At the r2SCAN+rVV10 level, F₁₄Sb₂Xe in P1̄ shows an electron effective mass for density of states calculations of 8.4 m0, a conduction-band effective DOS at 300 K of 6.1e+20 cm^-3, a spacing of the two lowest CBs of 0.05 eV, a valence-band hole effective mass of 39 m0, a mdh* of 19 m0 and an effective density of states in the valence band at 300 K of 2.1e+21 cm^-3.

At the DFT-r2SCAN level, F₅NbORb₂ in I4mm shows an electron effective mass for density of states calculations of 16 m0, a conduction-band effective DOS at 300 K of 1.5e+21 cm^-3, a spacing of the two lowest CBs of 0.84 eV, a mdh* of 38 m0, an effective density of states in the valence band at 300 K of 5.9e+21 cm^-3 and an energy separation ΔE to the next valence band of 0.13 eV.

At the r2SCAN+rVV10 level, C₁₂H₁₆Cu₂N₈ in Fdd2 shows an electron effective mass for density of states calculations of 8.3 m0, a conduction-band effective DOS at 300 K of 6e+20 cm^-3, a spacing of the two lowest CBs of 0.00 eV, a valence-band hole effective mass of 6.4 m0, a mdh* of 16 m0 and an effective density of states in the valence band at 300 K of 1.6e+21 cm^-3.

According to r2SCAN+U, Cr₂Mg₂O₇ in P1̄ has an electron effective mass for density of states calculations of 2.5 m0, a conduction-band effective DOS at 300 K of 9.8e+19 cm^-3, a gap to the next-higher conduction band in the same spin channel of 0.11 eV, an energy offset to the CBM of the other spin channel of 0.16 eV, a valence-band hole effective mass of 11 m0 and a mdh* of 7.8 m0.

At the DFT-r2SCAN level, CsF₃Na in C2/m shows an electron effective mass for density of states calculations of 32 m0, a conduction-band effective DOS at 300 K of 4.6e+21 cm^-3, a valence-band hole effective mass of 16 m0, a mdh* of 18 m0, an effective density of states in the valence band at 300 K of 1.9e+21 cm^-3 and an energy separation ΔE to the next valence band of 0.00 eV.

According to DFT-r2SCAN, BiO₆PtSr₂ in C2/m has an electron effective mass for density of states calculations of 11 m0, a conduction-band effective DOS at 300 K of 9.1e+20 cm^-3, a gap to the next-higher conduction band in the same spin channel of 0.86 eV, a valence-band hole effective mass of 2.5 m0, a mdh* of 5.6 m0 and an effective density of states in the valence band at 300 K of 3.3e+20 cm^-3.

According to r2SCAN+rVV10, O₃SrTe in R3̄ has an electron effective mass for density of states calculations of 6.7 m0, a conduction-band effective DOS at 300 K of 4.3e+20 cm^-3, a spacing of the two lowest CBs of 0.25 eV, a valence-band hole effective mass of 1.4 m0, a mdh* of 1.5 m0 and an effective density of states in the valence band at 300 K of 4.6e+19 cm^-3.

At the r2SCAN+U level, AmCrO₆RaSr in C2/c shows an electron effective mass for density of states calculations of 3.5 m0, a conduction-band effective DOS at 300 K of 1.6e+20 cm^-3, a gap to the next-higher conduction band in the same spin channel of 0.00 eV, an energy offset to the CBM of the other spin channel of 1.53 eV, a valence-band hole effective mass of 2.8 m0 and a mdh* of 5.3 m0.

According to r2SCAN+rVV10, RbS₄TlW in P2₁/m has an electron effective mass for density of states calculations of 2.0 m0, a conduction-band effective DOS at 300 K of 7.1e+19 cm^-3, a spacing of the two lowest CBs of 0.14 eV, a valence-band hole effective mass of 1.6 m0, a mdh* of 2.9 m0 and an effective density of states in the valence band at 300 K of 1.2e+20 cm^-3.

At the r2SCAN+rVV10 level, NaAgCeCl6 in P-31c shows an electron effective mass for density of states calculations of 48 m0, a conduction-band effective DOS at 300 K of 8.2e+21 cm^-3, a spacing of the two lowest CBs of 0.00 eV, a valence-band hole effective mass of 18 m0, a mdh* of 18 m0 and an effective density of states in the valence band at 300 K of 1.9e+21 cm^-3.

According to DFT-r2SCAN, KNaRhF6 in P312 has an electron effective mass for density of states calculations of 25 m0, a conduction-band effective DOS at 300 K of 3.1e+21 cm^-3, a gap to the next-higher conduction band in the same spin channel of 2.28 eV, a mdh* of 31 m0, an effective density of states in the valence band at 300 K of 4.3e+21 cm^-3 and an energy offset ΔE to the next same-spin valence band of 0.01 eV.

At the r2SCAN+rVV10 level, AuBr₂K₅O₂ in Pbam shows an electron effective mass for density of states calculations of 0.92 m0, a conduction-band effective DOS at 300 K of 2.2e+19 cm^-3, a spacing of the two lowest CBs of 0.26 eV, a valence-band hole effective mass of 6.0 m0, a mdh* of 13 m0 and an effective density of states in the valence band at 300 K of 1.1e+21 cm^-3.

According to DFT-r2SCAN, CdO₈TeZr₂ in Cmmm has an electron effective mass for density of states calculations of 1.8 m0, a conduction-band effective DOS at 300 K of 6.3e+19 cm^-3, a spacing of the two lowest CBs of 1.82 eV, a valence-band hole effective mass of 1.1 m0, a mdh* of 2.8 m0 and an effective density of states in the valence band at 300 K of 1.2e+20 cm^-3.

According to DFT-r2SCAN, CHfLiO₇P in Pmn2₁ has an electron effective mass for density of states calculations of 11 m0, a conduction-band effective DOS at 300 K of 9.6e+20 cm^-3, a spacing of the two lowest CBs of 0.00 eV, a valence-band hole effective mass of 17 m0, a mdh* of 12 m0 and an effective density of states in the valence band at 300 K of 1.1e+21 cm^-3.

At the r2SCAN+rVV10 level, ClMnS₂Sb in Pnma shows an electron effective mass for density of states calculations of 0.97 m0, a conduction-band effective DOS at 300 K of 2.4e+19 cm^-3, a gap to the next-higher conduction band in the same spin channel of 0.00 eV, a valence-band hole effective mass of 2.4 m0, a mdh* of 3.4 m0 and an effective density of states in the valence band at 300 K of 1.6e+20 cm^-3.

At the DFT-r2SCAN level, K₂O₉P₂W in C2/c shows an electron effective mass for density of states calculations of 19 m0, a conduction-band effective DOS at 300 K of 2.2e+21 cm^-3, a spacing of the two lowest CBs of 0.00 eV, a mdh* of 20 m0, an effective density of states in the valence band at 300 K of 2.3e+21 cm^-3 and an energy separation ΔE to the next valence band of 0.00 eV.

According to DFT-r2SCAN, CsH₆IrK₂ in Fm3̄m has an electron effective mass for density of states calculations of 2.1 m0, a conduction-band effective DOS at 300 K of 7.8e+19 cm^-3, a spacing of the two lowest CBs of 0.20 eV, a valence-band hole effective mass of 27 m0, a mdh* of 46 m0 and an effective density of states in the valence band at 300 K of 7.8e+21 cm^-3.

According to DFT-r2SCAN, Ca₂FO₁₂P₃Sr₃ in P1 has an electron effective mass for density of states calculations of 0.51 m0, a conduction-band effective DOS at 300 K of 9.2e+18 cm^-3, a spacing of the two lowest CBs of 0.85 eV, a valence-band hole effective mass of 20 m0, a mdh* of 12 m0 and an effective density of states in the valence band at 300 K of 1.1e+21 cm^-3.

According to DFT-r2SCAN, AcNb₂O₇Tl in P4/mmm has an electron effective mass for density of states calculations of 1.6 m0, a conduction-band effective DOS at 300 K of 5.2e+19 cm^-3, a spacing of the two lowest CBs of 0.02 eV, a valence-band hole effective mass of 2.1 m0, a mdh* of 4.9 m0 and an effective density of states in the valence band at 300 K of 2.7e+20 cm^-3.

According to r2SCAN+rVV10, Rb2K2ZnAs2 in R-3m has an electron effective mass for density of states calculations of 0.26 m0, a conduction-band effective DOS at 300 K of 3.4e+18 cm^-3, a spacing of the two lowest CBs of 1.77 eV, a valence-band hole effective mass of 3.0 m0, a mdh* of 6.4 m0 and an effective density of states in the valence band at 300 K of 4e+20 cm^-3.

At the DFT-r2SCAN level, Cr₂IO₈Pa in Cmmm shows an electron effective mass for density of states calculations of 2.2 m0, a conduction-band effective DOS at 300 K of 8.2e+19 cm^-3, a gap to the next-higher conduction band in the same spin channel of 0.16 eV, a valence-band hole effective mass of 1.1 m0, a mdh* of 1.5 m0 and an effective density of states in the valence band at 300 K of 4.4e+19 cm^-3.

At the DFT-r2SCAN level, K2PbHgF8 in P2/m shows an electron effective mass for density of states calculations of 1.1 m0, a conduction-band effective DOS at 300 K of 2.8e+19 cm^-3, a spacing of the two lowest CBs of 1.54 eV, a valence-band hole effective mass of 5.4 m0, a mdh* of 6.0 m0 and an effective density of states in the valence band at 300 K of 3.6e+20 cm^-3.

At the DFT-r2SCAN level, CdMg₃₀O₃₂Zn in P4/mmm shows an electron effective mass for density of states calculations of 0.39 m0, a conduction-band effective DOS at 300 K of 6e+18 cm^-3, a spacing of the two lowest CBs of 2.23 eV, a valence-band hole effective mass of 1.7 m0, a mdh* of 3.4 m0 and an effective density of states in the valence band at 300 K of 1.6e+20 cm^-3.

According to DFT-r2SCAN, CoS₃TiTl in P2₁/m has an electron effective mass for density of states calculations of 3.7 m0, a conduction-band effective DOS at 300 K of 1.8e+20 cm^-3, a gap to the next-higher conduction band in the same spin channel of 0.04 eV, a valence-band hole effective mass of 2.7 m0, a mdh* of 3.7 m0 and an effective density of states in the valence band at 300 K of 1.8e+20 cm^-3.

At the r2SCAN+rVV10 level, C₅H₆O₂S₃Se in P2₁/c shows an electron effective mass for density of states calculations of 3.7 m0, a conduction-band effective DOS at 300 K of 1.8e+20 cm^-3, a spacing of the two lowest CBs of 0.03 eV, a valence-band hole effective mass of 24 m0, a mdh* of 18 m0 and an effective density of states in the valence band at 300 K of 1.9e+21 cm^-3.

At the r2SCAN+rVV10 level, BaCs₂S₄Th in P2/m shows an electron effective mass for density of states calculations of 0.72 m0, a conduction-band effective DOS at 300 K of 1.5e+19 cm^-3, a spacing of the two lowest CBs of 0.98 eV, a valence-band hole effective mass of 1.3 m0, a mdh* of 1.7 m0 and an effective density of states in the valence band at 300 K of 5.7e+19 cm^-3.

At the DFT-r2SCAN level, Cs₂F₅Y in P4/mmm shows an electron effective mass for density of states calculations of 0.57 m0, a conduction-band effective DOS at 300 K of 1.1e+19 cm^-3, a spacing of the two lowest CBs of 1.20 eV, a valence-band hole effective mass of 29 m0, a mdh* of 28 m0 and an effective density of states in the valence band at 300 K of 3.7e+21 cm^-3.

According to DFT-r2SCAN, KMnRuO6 in P312 has an electron effective mass for density of states calculations of 10 m0, a conduction-band effective DOS at 300 K of 8.5e+20 cm^-3, a gap to the next-higher conduction band in the same spin channel of 0.00 eV, a valence-band hole effective mass of 48 m0, a mdh* of 17 m0 and an effective density of states in the valence band at 300 K of 1.8e+21 cm^-3.

According to r2SCAN+rVV10, CsGdMnS3 in Cmcm has an electron effective mass for density of states calculations of 3.2 m0, a conduction-band effective DOS at 300 K of 1.4e+20 cm^-3, a gap to the next-higher conduction band in the same spin channel of 0.05 eV, a valence-band hole effective mass of 4.7 m0, a mdh* of 6.7 m0 and an effective density of states in the valence band at 300 K of 4.3e+20 cm^-3.

At the DFT-r2SCAN level, O₆PdSrW in P312 shows an electron effective mass for density of states calculations of 5.4 m0, a conduction-band effective DOS at 300 K of 3.2e+20 cm^-3, a spacing of the two lowest CBs of 0.21 eV, a valence-band hole effective mass of 1.9 m0, a mdh* of 2.8 m0 and an effective density of states in the valence band at 300 K of 1.2e+20 cm^-3.

At the r2SCAN+rVV10 level, AsCl₆K₂Rb in R3 shows an electron effective mass for density of states calculations of 4.5 m0, a conduction-band effective DOS at 300 K of 2.4e+20 cm^-3, a spacing of the two lowest CBs of 0.07 eV, a valence-band hole effective mass of 6.4 m0, a mdh* of 5.8 m0 and an effective density of states in the valence band at 300 K of 3.5e+20 cm^-3.

At the r2SCAN+rVV10 level, C₈H₁₂MnN₁₀O₂ in Cc shows an electron effective mass for density of states calculations of 10 m0, a conduction-band effective DOS at 300 K of 8.2e+20 cm^-3, a gap to the next-higher conduction band in the same spin channel of 0.16 eV, a mdh* of 19 m0, an effective density of states in the valence band at 300 K of 2.1e+21 cm^-3 and an energy offset ΔE to the next same-spin valence band of 0.28 eV.